Computed values

Calculations on Pb₂HgO₆S in P1̄, No. 2 with r2SCAN yield a formation energy per atom of -1.31 eV atom⁻¹.